DFT results

Q: What does r2SCAN+rVV10 give for Na3SnBi2 [Imma]?
A: The plasma energy (minimum over polarisation directions) is 2.30 eV, the principal plasma energy ratio ħω_p,mid/ħω_p,max is 0.96, the fraction of incident solar radiation absorbed by a flat surface is 36 %, the daylight transmittance at a film thickness of 10 nm is 45 %, the −Re(ε)/Im(ε) at a wavelength of 1064 nm is 0.00 and the power reflection coefficient at 1064 nm is 68 %.

Q: What does DFT (r2SCAN) give for trigonal La3AuIn2 [P-3m1]?
A: The principal plasma energy ratio ħω_p,mid/ħω_p,max is 1, the fraction of incident solar radiation absorbed by a flat surface is 41 %, the daylight transmittance at a film thickness of 10 nm is 23 %, the −Re(ε)/Im(ε) at a wavelength of 633 nm is 0.07, the power reflection coefficient at 633 nm is 54 % and the ΔR between polarizations at 633 nm is 2 points.

Q: What does time-dependent LDA give for hexagonal Re7Ir [P-6m2]?
A: The main peak position of the TDDFT energy-loss function is 28.9 eV.

Task: estimate the G₀W₀@r2SCAN result for tetragonal Ti4Ru3 [I4/mmm] (start: r²SCAN).
Answer: hot-electron lifetime at 2 eV (G0W0) 9.5 fs, G₀W₀ IMFP for 2 eV electrons 2.1 nm, G0W0 quasiparticle lifetime of holes 2 eV below the Fermi level 11.2 fs, inelastic mean free path (IMFP) of 2 eV holes from G₀W₀ 3.5 nm and G₀W₀ IMFP for 5 eV electrons 0.9 nm

Task: estimate the r2SCAN+DMFT at 600 K with a fixed double counting, paramagnetic, with an assumed rate for phonons result for CrPd2 [Immm] (double counting: fixed, bands: r2scan, kelvin: 600).
Answer: DMFT resistivity at 600 K 58 μΩ·cm and S (DMFT, 600 K) -34 uV/K

Q: What does DFT (r2SCAN) give for rhombohedral InGaSeS [R3m] (carriers: electrons, per-atom: 0.05)?
A: The r2SCAN-calculated critical temperature for superconductivity at an electron doping level of 0.05 per atom is 3.5 K, the anisotropic T_c at a doping of 0.05 electrons per atom (r2SCAN) is 3.3 K, the r2SCAN λ_ep at 0.05 e⁻/atom doping is 0.69 and the logarithmic average phonon frequency ω_log at a doping of 0.05 electrons per atom in r2SCAN is 9.8 meV.

Task: estimate the Meep, on r2SCAN+U with the gap of HSE06 result for rhombohedral AgCuO2 [R-3m].
Answer: extinction ratio of the wire-grid polariser at a wavelength of 365 nm 25.8 dB and wire-grid polarizer transmittance at 365 nm 65 %

Q: What does DFT (r2SCAN) give for RhIr4 [Immm]?
A: The formation energy per atom is -0.01 eV per atom.

Q: What does DD-RSH-CAM with spin-orbit coupling give for tetragonal BiCd2BF4 [I-4]?
A: The theoretical DD-RSH-CAM minimum direct gap minus fundamental gap is 0.13 eV.

Q: What does DFT (r2SCAN) give for orthorhombic CoBe2Al4 [Cmcm]?
A: The shear modulus μ is 65 GPa and the elastic modulus is 165 GPa.

Q: What does Boltzmann equation in r2SCAN+U give for tetragonal MgNiO2 [P42/mmc] (remark: without scattering by spins)?
A: The κ_lat anisotropy ratio (max/min) at 300 K from BTE calculations using r2SCAN with a Hubbard U correction is 1.03, the lattice thermal conductivity along the least conductive direction at 300 K (BTE, r2SCAN+U) is 39.55 W m-1 K-1, the average lattice thermal conductivity at 300 K from the Boltzmann transport equation with r2SCAN+U is 39.89 W m-1 K-1 and the orientationally averaged lattice contribution to the thermal conductivity for a crystallite size of 20 nm at 300 K (DFT+U, r2SCAN functional) is 7.2 W m-1 K-1.

Q: What does DFT (r2SCAN) give for the (100) face of tetragonal Mg2InGa4 [I4/mmm]?
A: The electron work function is 3.71 eV.